DFT results

At the r²SCAN + T-matrix and Boltzmann transport level, Pt on Al's site in alpha-Al2O3 (space group R-3c) (charge -3, Pt relaxed off the site, no free-carrier scattering, 1e20 defects/cm³) (remark: this method missed its lab check on dopants that give free carriers; the defect's scattering is probably a little low) shows an average phonon-defect scattering rate at 2 THz of 28 ns⁻¹, an average phonon-defect scattering rate at 3 THz of 530 ns⁻¹, an average phonon-defect scattering rate at 4 THz of 180 ns⁻¹, an average phonon-defect scattering rate at 6 THz of 370 ns⁻¹, an average phonon-defect scattering rate at 8 THz of 280 ns⁻¹ and an average phonon-defect scattering rate at 12 THz of 300 ns⁻¹.
According to DFT (r2SCAN), a Zn atom (bonded to 4 O; 3.76 Å from the defect) at an O vacancy holding one H (charge -1; as H on metal; the missing O was bonded to 1 In and 3 Zn; nearest metals Zn at 1.8 Å, Zn at 2.0 Å, Zn at 2.2 Å, In at 2.7 Å and Zn at 3.0 Å) in amorphous In-Zn oxide (In:Zn = 1:5) (remark: not checked against measurements; a learned potential made the glass; it may ionize in a larger cell; metals trap two of the electrons, and in HSE06 such forms are almost never as stable as charge +1; includes a lasting rearrangement of the glass; without the cell's charged background, about 0.2 eV higher per unit of positive charge; with the core hole its sign may differ) has a Zn 1s BE shift (initial state only) vs. mean Zn BE of the defect-free film of 0.36 eV and an initial-state contribution to the Zn 1s binding energy shift, referenced to the same atom with no defect present of 0.25 eV.
According to DFT (r2SCAN), a lone iridium atom adsorbed on the (210) plane of its own fcc crystal (Ir) (without surface reconstruction) (remark: not checked against measurements; this ideal face wouldn't be stable in equilibrium) has an E_form vs. bulk of -0.20 eV.
At the rev-vdW-DF2 level, CpH adsorbed on Al-terminated NiAl(100) (remark: this method missed its lab check) shows an Ead (negative = bound) of -2.69 eV and a ΔEf [CH₄(g)/H₂(g) reference] of 3.31 eV.
According to r²SCAN + T-matrix and Boltzmann transport, a cobalt-for-zinc substitution (Co_Zn) in rhombohedral ZnInGaO₄ (indium gallium zinc oxide) (space group R3m) (charge-neutral defect with 3 unpaired electrons, ordered configuration, averaged over crystal directions) (remark: this method missed its lab check; leaves out scattering by the defect's spin or reorientation; the real, disordered material conducts heat much less well) has a 300 K lattice thermal conductivity at a defect density of 1E17 cm-3 of 24.0 W m-1 K-1, a lattice thermal conductivity at 300 K for a defect concentration of 1 × 10¹⁸ cm⁻³ of 24.0 W m-1 K-1, a κ_lat(300 K) at a defect concentration of 1×10¹⁹ cm⁻³ of 24.0 W m-1 K-1, a lattice thermal conductivity κL (300 K, 1e20 defects/cm³) of 23.8 W m-1 K-1 and a kL (300 K, defect conc. 1e21 cm⁻³) of 22.2 W m-1 K-1.
At the rev-vdW-DF2 level, adsorbed I atom on CH₂CHCH₂-precovered Ru(0001), CH₂CHCH₂ precoverage 2.9 × 10¹⁴ cm⁻² (surface cell area 1.02 nm²) shows a q_Bader(ads) of -0.23 e, a ΔWF on adsorption of 0.03 eV and an ω_max of the adsorbate (harmonic) of 119 1/cm.
According to HSE06 on r²SCAN geometries, interstitial H at the perfect 60° dislocation in C (space group Fd-3m) (Burgers vector 1/2⟨110⟩, line along ⟨110⟩, glide plane (111), core structure: glide set, with a 5/7 ring and its core atoms paired along the line, one defect per 10.1 Å of line) (remark: the same calculation in r2SCAN missed its lab check in Si) has a segregation energy to the dislocation for charge state 0, sign chosen so that positive means attraction of 4.14 eV, a segregation energy to the dislocation for charge state +1, sign chosen so that positive means attraction of 3.18 eV and a segregation energy to the dislocation for charge state -1, sign chosen so that positive means attraction of 5.09 eV.
At the DFT (r2SCAN) level, MnP-type NiSi with W substituted on Si sites at the (101) twin boundary (area per solute atom of 1.01 nm²) (remark: not checked against measurements; the fracture surfaces are metastable; may depend strongly on the coverage) shows a Rice-Wang strengthening energy per solute atom (positive = strengthening, negative = embrittling), solute in its most stable site on either fracture surface of 0.18 eV, a ΔW_sep (solute at its lowest-energy fracture-surface site) of 0.03 J/m^2 and an E(solute at its most stable site on either fracture surface) − E(solute substituted in bulk NiSi) of -1.21 eV.